{"formula": "the gas-phase ligand exchange Ni(CH2CHCH2)Cp + Al(N(CH3)2)3 → Ni(N(CH3)2)Cp + Al(CH2CHCH2)(N(CH3)2)2", "xc": "collision-limit rate theory on ωB97M-V//ωB97X-D3(BJ)", "remark": "not checked against measurements; no saddle was found, and the real rate may be far lower; one step's saddle wasn't found in DFT; needs a change of spin, so may be far slower", "log10 of an upper bound on the rate constant in cm³ molecule⁻¹ s⁻¹ (100 °C, singlet path, high-pressure limit)": -23.0, "log10 of an upper bound on the rate constant in cm³ molecule⁻¹ s⁻¹ (200 °C, singlet path, high-pressure limit)": -19.6, "log10 of an upper bound on the rate constant in cm³ molecule⁻¹ s⁻¹ (300 °C, singlet path, high-pressure limit)": -17.4, "log10 of an upper bound on the rate constant in cm³ molecule⁻¹ s⁻¹ (400 °C, singlet path, high-pressure limit)": -15.9}
{"formula": "homogeneous gas-phase protolytic reaction between Ta(NH2)F4 and NH3 producing Ta(NH2)2F3 and HF", "xc": "collision-limit rate theory on CCSD(T)//ωB97X-D3(BJ)", "remark": "the same calculation in ωB97M-V missed its lab check on rates; no saddle was found, and the real rate may be far lower", "log10 of an upper bound on the rate constant in cm³ molecule⁻¹ s⁻¹ (100 °C, high-pressure limit)": -19.2, "log10 of an upper bound on the rate constant in cm³ molecule⁻¹ s⁻¹ (200 °C, high-pressure limit)": -17.1, "log10 of an upper bound on the rate constant in cm³ molecule⁻¹ s⁻¹ (300 °C, high-pressure limit)": -15.7, "log10 of an upper bound on the rate constant in cm³ molecule⁻¹ s⁻¹ (400 °C, high-pressure limit)": -14.6}
{"formula": "protolysis reaction GaF3(g) + HN(CH3)2(g) → Ga(N(CH3)2)F2(g) + HF(g)", "xc": "collision-limit rate theory on CCSD(T)//ωB97X-D3(BJ)", "remark": "the same calculation in ωB97M-V missed its lab check on rates; no saddle was found, and the real rate may be far lower; the pair may be trapped as a complex", "log10 of an upper bound on the rate constant in cm³ molecule⁻¹ s⁻¹ (100 °C, high-pressure limit)": -12.0, "log10 of an upper bound on the rate constant in cm³ molecule⁻¹ s⁻¹ (200 °C, high-pressure limit)": -11.6, "log10 of an upper bound on the rate constant in cm³ molecule⁻¹ s⁻¹ (300 °C, high-pressure limit)": -11.3, "log10 of an upper bound on the rate constant in cm³ molecule⁻¹ s⁻¹ (400 °C, high-pressure limit)": -11.1}
{"formula": "the gas-phase protolysis Al(OH)2Cl + H2O → Al(OH)3 + HCl", "xc": "collision-limit rate theory on ωB97M-V//ωB97X-D3(BJ)", "remark": "this method missed its lab check on rates; no saddle was found, and the real rate may be far lower", "log10 of an upper bound on the rate constant in cm³ molecule⁻¹ s⁻¹ (100 °C, high-pressure limit)": -13.0, "log10 of an upper bound on the rate constant in cm³ molecule⁻¹ s⁻¹ (200 °C, high-pressure limit)": -12.4, "log10 of an upper bound on the rate constant in cm³ molecule⁻¹ s⁻¹ (300 °C, high-pressure limit)": -11.9, "log10 of an upper bound on the rate constant in cm³ molecule⁻¹ s⁻¹ (400 °C, high-pressure limit)": -11.6}
{"formula": "gas-phase ligand exchange MgCp2 + AlH3 → MgHCp + AlH2Cp", "xc": "collision-limit rate theory on CCSD(T)//ωB97X-D3(BJ)", "remark": "not checked against measurements; no saddle was found, and the real rate may be far lower", "log10 of an upper bound on the rate constant in cm³ molecule⁻¹ s⁻¹ (100 °C, high-pressure limit)": -19.2, "log10 of an upper bound on the rate constant in cm³ molecule⁻¹ s⁻¹ (200 °C, high-pressure limit)": -16.6, "log10 of an upper bound on the rate constant in cm³ molecule⁻¹ s⁻¹ (300 °C, high-pressure limit)": -15.0, "log10 of an upper bound on the rate constant in cm³ molecule⁻¹ s⁻¹ (400 °C, high-pressure limit)": -13.8}
{"formula": "the gas-phase ligand exchange WH(O)2Cl + BH3 → WH2(O)2 + BH2Cl", "xc": "collision-limit rate theory on PBE0-D3(BJ)//ωB97X-D3(BJ)", "remark": "not checked against measurements; no saddle was found, and the real rate may be far lower; the pair may be trapped as a complex", "log10 of an upper bound on the rate constant in cm³ molecule⁻¹ s⁻¹ (100 °C, high-pressure limit)": -16.3, "log10 of an upper bound on the rate constant in cm³ molecule⁻¹ s⁻¹ (200 °C, high-pressure limit)": -14.7, "log10 of an upper bound on the rate constant in cm³ molecule⁻¹ s⁻¹ (300 °C, high-pressure limit)": -13.7, "log10 of an upper bound on the rate constant in cm³ molecule⁻¹ s⁻¹ (400 °C, high-pressure limit)": -13.0}
{"formula": "the gas-phase protolysis Cu(acac)2 + CH3CH(CH3)OH → Cu(CH3CH(CH3)O)(acac) + Hacac", "case": "Hacac: acetylacetone (enol), acac: acetylacetonate", "xc": "collision-limit rate theory on PBE0-D3(BJ)//ωB97X-D3(BJ)", "remark": "the same calculation in ωB97M-V missed its lab check on rates; no saddle was found, and the real rate may be far lower", "log10 of an upper bound on the rate constant in cm³ molecule⁻¹ s⁻¹ (100 °C, high-pressure limit)": -21.2, "log10 of an upper bound on the rate constant in cm³ molecule⁻¹ s⁻¹ (200 °C, high-pressure limit)": -18.5, "log10 of an upper bound on the rate constant in cm³ molecule⁻¹ s⁻¹ (300 °C, high-pressure limit)": -16.8, "log10 of an upper bound on the rate constant in cm³ molecule⁻¹ s⁻¹ (400 °C, high-pressure limit)": -15.5}
{"formula": "insertion reaction WOF4 + SiHCl → WO(SiHClF)F3 in the gas phase", "xc": "collision theory for hard spheres 5 Å across", "remark": "not checked against measurements; no saddle was found, and the real rate may be far lower; may be far slower at low pressure; a second search found a slower path, over a saddle", "log10 of an upper bound on the rate constant in cm³ molecule⁻¹ s⁻¹ (100 °C, high-pressure limit)": -9.5, "log10 of an upper bound on the rate constant in cm³ molecule⁻¹ s⁻¹ (200 °C, high-pressure limit)": -9.5, "log10 of an upper bound on the rate constant in cm³ molecule⁻¹ s⁻¹ (300 °C, high-pressure limit)": -9.4, "log10 of an upper bound on the rate constant in cm³ molecule⁻¹ s⁻¹ (400 °C, high-pressure limit)": -9.4}
{"formula": "gas-phase ligand-transfer reaction leading from YCl3 + Al(N(CH3)2)3 to Y(N(CH3)2)Cl2 + Al(N(CH3)2)2Cl", "xc": "collision-limit rate theory on ωB97M-V//ωB97X-D3(BJ)", "remark": "not checked against measurements; no saddle was found, and the real rate may be far lower; the pair may be trapped as a complex", "log10 of an upper bound on the rate constant in cm³ molecule⁻¹ s⁻¹ (100 °C, high-pressure limit)": -12.1, "log10 of an upper bound on the rate constant in cm³ molecule⁻¹ s⁻¹ (200 °C, high-pressure limit)": -11.3, "log10 of an upper bound on the rate constant in cm³ molecule⁻¹ s⁻¹ (300 °C, high-pressure limit)": -10.8, "log10 of an upper bound on the rate constant in cm³ molecule⁻¹ s⁻¹ (400 °C, high-pressure limit)": -10.4}
{"formula": "gas-phase ligand exchange between SnHCl3 and AlH3 to form SnH2Cl2 and AlH2Cl", "xc": "collision theory for hard spheres 5 Å across", "remark": "not checked against measurements; no saddle was found, and the real rate may be far lower", "log10 of an upper bound on the rate constant in cm³ molecule⁻¹ s⁻¹ (100 °C, high-pressure limit)": -9.4, "log10 of an upper bound on the rate constant in cm³ molecule⁻¹ s⁻¹ (200 °C, high-pressure limit)": -9.3, "log10 of an upper bound on the rate constant in cm³ molecule⁻¹ s⁻¹ (300 °C, high-pressure limit)": -9.3, "log10 of an upper bound on the rate constant in cm³ molecule⁻¹ s⁻¹ (400 °C, high-pressure limit)": -9.2}
{"formula": "gas-phase ligand exchange between NbH3Cl2 and AlH3 to form NbH4Cl and AlH2Cl", "xc": "collision-limit rate theory on PW6B95-D3(BJ)//ωB97X-D3(BJ)", "remark": "not checked against measurements; no saddle was found, and the real rate may be far lower; the pair may be trapped as a complex", "log10 of an upper bound on the rate constant in cm³ molecule⁻¹ s⁻¹ (100 °C, high-pressure limit)": -15.1, "log10 of an upper bound on the rate constant in cm³ molecule⁻¹ s⁻¹ (200 °C, high-pressure limit)": -13.6, "log10 of an upper bound on the rate constant in cm³ molecule⁻¹ s⁻¹ (300 °C, high-pressure limit)": -12.6, "log10 of an upper bound on the rate constant in cm³ molecule⁻¹ s⁻¹ (400 °C, high-pressure limit)": -11.9}
{"formula": "gas-phase ligand exchange between TaHCl4 and BH3 to form TaH2Cl3 and BH2Cl", "xc": "collision-limit rate theory on CCSD(T)//ωB97X-D3(BJ)", "remark": "not checked against measurements; no saddle was found, and the real rate may be far lower; the pair may be trapped as a complex", "log10 of an upper bound on the rate constant in cm³ molecule⁻¹ s⁻¹ (100 °C, high-pressure limit)": -15.3, "log10 of an upper bound on the rate constant in cm³ molecule⁻¹ s⁻¹ (200 °C, high-pressure limit)": -13.8, "log10 of an upper bound on the rate constant in cm³ molecule⁻¹ s⁻¹ (300 °C, high-pressure limit)": -12.8, "log10 of an upper bound on the rate constant in cm³ molecule⁻¹ s⁻¹ (400 °C, high-pressure limit)": -12.2}
{"formula": "homogeneous gas-phase protolytic reaction between RhCl3 and CH3CH2OH producing Rh(CH3CH2O)Cl2 and HCl", "xc": "collision-limit rate theory on ωB97M-V//ωB97X-D3(BJ)", "remark": "this method missed its lab check on rates; no saddle was found, and the real rate may be far lower; a ground state's spin is unsure", "log10 of an upper bound on the rate constant in cm³ molecule⁻¹ s⁻¹ (100 °C, high-pressure limit)": -12.1, "log10 of an upper bound on the rate constant in cm³ molecule⁻¹ s⁻¹ (200 °C, high-pressure limit)": -11.7, "log10 of an upper bound on the rate constant in cm³ molecule⁻¹ s⁻¹ (300 °C, high-pressure limit)": -11.5, "log10 of an upper bound on the rate constant in cm³ molecule⁻¹ s⁻¹ (400 °C, high-pressure limit)": -11.3}
{"formula": "homogeneous gas-phase protolytic reaction between TiHF3 and H2 producing TiH2F2 and HF", "xc": "collision-limit rate theory on CCSD(T)//ωB97X-D3(BJ)", "remark": "the same calculation in ωB97M-V missed its lab check on rates; no saddle was found, and the real rate may be far lower", "log10 of an upper bound on the rate constant in cm³ molecule⁻¹ s⁻¹ (100 °C, high-pressure limit)": -36.6, "log10 of an upper bound on the rate constant in cm³ molecule⁻¹ s⁻¹ (200 °C, high-pressure limit)": -30.5, "log10 of an upper bound on the rate constant in cm³ molecule⁻¹ s⁻¹ (300 °C, high-pressure limit)": -26.5, "log10 of an upper bound on the rate constant in cm³ molecule⁻¹ s⁻¹ (400 °C, high-pressure limit)": -23.7}
{"formula": "Hf(N(CH3)2)4 + OH → Hf(CH3NCH2)(N(CH3)2)3 + H2O in the gas phase", "xc": "collision theory for hard spheres 5 Å across", "remark": "not checked against measurements; no saddle was found, and the real rate may be far lower; the pair may be trapped as a complex", "log10 of an upper bound on the rate constant in cm³ molecule⁻¹ s⁻¹ (100 °C, high-pressure limit)": -9.3, "log10 of an upper bound on the rate constant in cm³ molecule⁻¹ s⁻¹ (200 °C, high-pressure limit)": -9.2, "log10 of an upper bound on the rate constant in cm³ molecule⁻¹ s⁻¹ (300 °C, high-pressure limit)": -9.2, "log10 of an upper bound on the rate constant in cm³ molecule⁻¹ s⁻¹ (400 °C, high-pressure limit)": -9.1}
{"formula": "the gas-phase protolysis Al(NH2)2F + NH3 → Al(NH2)3 + HF", "xc": "collision-limit rate theory on PBE0-D3(BJ)//ωB97X-D3(BJ)", "remark": "the same calculation in ωB97M-V missed its lab check on rates; no saddle was found, and the real rate may be far lower", "log10 of an upper bound on the rate constant in cm³ molecule⁻¹ s⁻¹ (100 °C, high-pressure limit)": -23.6, "log10 of an upper bound on the rate constant in cm³ molecule⁻¹ s⁻¹ (200 °C, high-pressure limit)": -20.5, "log10 of an upper bound on the rate constant in cm³ molecule⁻¹ s⁻¹ (300 °C, high-pressure limit)": -18.6, "log10 of an upper bound on the rate constant in cm³ molecule⁻¹ s⁻¹ (400 °C, high-pressure limit)": -17.1}
{"formula": "the gas-phase ligand exchange Ta(CH3)2Cl3 + Al(CH3)3 → Ta(CH3)3Cl2 + Al(CH3)2Cl", "xc": "collision theory for hard spheres 5 Å across", "remark": "not checked against measurements; no saddle was found, and the real rate may be far lower", "log10 of an upper bound on the rate constant in cm³ molecule⁻¹ s⁻¹ (100 °C, high-pressure limit)": -9.5, "log10 of an upper bound on the rate constant in cm³ molecule⁻¹ s⁻¹ (200 °C, high-pressure limit)": -9.5, "log10 of an upper bound on the rate constant in cm³ molecule⁻¹ s⁻¹ (300 °C, high-pressure limit)": -9.5, "log10 of an upper bound on the rate constant in cm³ molecule⁻¹ s⁻¹ (400 °C, high-pressure limit)": -9.4}
{"formula": "gas-phase ligand exchange between TaH(CH3)3Cl and AlH3 to form TaH2(CH3)3 and AlH2Cl", "xc": "collision-limit rate theory on CCSD(T)//ωB97X-D3(BJ)", "remark": "not checked against measurements; no saddle was found, and the real rate may be far lower; the pair may be trapped as a complex", "log10 of an upper bound on the rate constant in cm³ molecule⁻¹ s⁻¹ (100 °C, high-pressure limit)": -10.8, "log10 of an upper bound on the rate constant in cm³ molecule⁻¹ s⁻¹ (200 °C, high-pressure limit)": -10.2, "log10 of an upper bound on the rate constant in cm³ molecule⁻¹ s⁻¹ (300 °C, high-pressure limit)": -9.8, "log10 of an upper bound on the rate constant in cm³ molecule⁻¹ s⁻¹ (400 °C, high-pressure limit)": -9.6}
{"formula": "homogeneous gas-phase protolytic reaction between RhHCl2 and H2 producing RhH2Cl and HCl", "xc": "collision-limit rate theory on ωB97M-V//ωB97X-D3(BJ)", "remark": "this method missed its lab check on rates; no saddle was found, and the real rate may be far lower; one step's saddle wasn't found in DFT; the pair may lose H2 instead; needs a change of spin, so may be far slower", "log10 of an upper bound on the rate constant in cm³ molecule⁻¹ s⁻¹ (100 °C, singlet path, high-pressure limit)": -10.3, "log10 of an upper bound on the rate constant in cm³ molecule⁻¹ s⁻¹ (200 °C, singlet path, high-pressure limit)": -9.9, "log10 of an upper bound on the rate constant in cm³ molecule⁻¹ s⁻¹ (300 °C, singlet path, high-pressure limit)": -9.7, "log10 of an upper bound on the rate constant in cm³ molecule⁻¹ s⁻¹ (400 °C, singlet path, high-pressure limit)": -9.5}
{"formula": "the gas-phase ligand exchange ZrCl4 + Al(N(CH3)2)3 → Zr(N(CH3)2)Cl3 + Al(N(CH3)2)2Cl", "xc": "collision theory for hard spheres 5 Å across", "remark": "not checked against measurements; no saddle was found, and the real rate may be far lower; the pair may be trapped as a complex", "log10 of an upper bound on the rate constant in cm³ molecule⁻¹ s⁻¹ (100 °C, high-pressure limit)": -9.6, "log10 of an upper bound on the rate constant in cm³ molecule⁻¹ s⁻¹ (200 °C, high-pressure limit)": -9.6, "log10 of an upper bound on the rate constant in cm³ molecule⁻¹ s⁻¹ (300 °C, high-pressure limit)": -9.6, "log10 of an upper bound on the rate constant in cm³ molecule⁻¹ s⁻¹ (400 °C, high-pressure limit)": -9.5}
{"formula": "gas-phase ligand exchange Ir(EtCp)(cod) + AlCl3 → Ir(cod)Cl + Al(EtCp)Cl2", "case": "cod: 1,5-cyclooctadiene", "xc": "collision-limit rate theory on ωB97M-V//ωB97X-D3(BJ)", "remark": "not checked against measurements; no saddle was found, and the real rate may be far lower; one step's saddle wasn't found in DFT", "log10 of an upper bound on the rate constant in cm³ molecule⁻¹ s⁻¹ (100 °C, high-pressure limit)": -30.6, "log10 of an upper bound on the rate constant in cm³ molecule⁻¹ s⁻¹ (200 °C, high-pressure limit)": -25.8, "log10 of an upper bound on the rate constant in cm³ molecule⁻¹ s⁻¹ (300 °C, high-pressure limit)": -22.6, "log10 of an upper bound on the rate constant in cm³ molecule⁻¹ s⁻¹ (400 °C, high-pressure limit)": -20.4}
{"formula": "gas-phase abstraction Ru(EtCp)2 + F → Ru(cyclo[C(CH2CH2)CHCHCHCH])(EtCp) + HF", "xc": "collision theory for hard spheres 5 Å across", "remark": "not checked against measurements; no saddle was found, and the real rate may be far lower", "log10 of an upper bound on the rate constant in cm³ molecule⁻¹ s⁻¹ (100 °C, high-pressure limit)": -9.3, "log10 of an upper bound on the rate constant in cm³ molecule⁻¹ s⁻¹ (200 °C, high-pressure limit)": -9.2, "log10 of an upper bound on the rate constant in cm³ molecule⁻¹ s⁻¹ (300 °C, high-pressure limit)": -9.2, "log10 of an upper bound on the rate constant in cm³ molecule⁻¹ s⁻¹ (400 °C, high-pressure limit)": -9.2}
{"formula": "gas-phase proton-transfer ligand exchange between CuI and (CH3)2NNH2 forming Cu(CH3N(CH3)NH) + HI", "xc": "collision-limit rate theory on PW6B95-D3(BJ)//ωB97X-D3(BJ)", "remark": "the same calculation in ωB97M-V missed its lab check on rates; no saddle was found, and the real rate may be far lower; the pair may be trapped as a complex", "log10 of an upper bound on the rate constant in cm³ molecule⁻¹ s⁻¹ (100 °C, high-pressure limit)": -31.3, "log10 of an upper bound on the rate constant in cm³ molecule⁻¹ s⁻¹ (200 °C, high-pressure limit)": -26.8, "log10 of an upper bound on the rate constant in cm³ molecule⁻¹ s⁻¹ (300 °C, high-pressure limit)": -23.8, "log10 of an upper bound on the rate constant in cm³ molecule⁻¹ s⁻¹ (400 °C, high-pressure limit)": -21.7}
{"formula": "gas-phase ligand exchange AlH(CH3CH(CH3)O)(CH3) + BH3 → AlH2(CH3CH(CH3)O) + BH2CH3", "xc": "collision-limit rate theory on ωB97M-V//ωB97X-D3(BJ)", "remark": "not checked against measurements; no saddle was found, and the real rate may be far lower; the pair may be trapped as a complex", "log10 of an upper bound on the rate constant in cm³ molecule⁻¹ s⁻¹ (100 °C, high-pressure limit)": -9.2, "log10 of an upper bound on the rate constant in cm³ molecule⁻¹ s⁻¹ (200 °C, high-pressure limit)": -9.2, "log10 of an upper bound on the rate constant in cm³ molecule⁻¹ s⁻¹ (300 °C, high-pressure limit)": -9.1, "log10 of an upper bound on the rate constant in cm³ molecule⁻¹ s⁻¹ (400 °C, high-pressure limit)": -9.1}